r2SCAN-L gives Cu2STe [P-4m2] (+1.6% biaxial strain in the (100) plane) a cell volume per atom of 21 Å3/atom.